Calculated properties

1. monoclinic HfO2 [P21/c], interstitial Ti, charge +3, spin 1/2, about C1 symmetry: r²SCAN on HSE06 geometries summed spin population Σρ(Hf) 0.14 electrons, summed spin population Σρ(O) 0.16 electrons, summed spin population Σρ(Ti) 0.70 electrons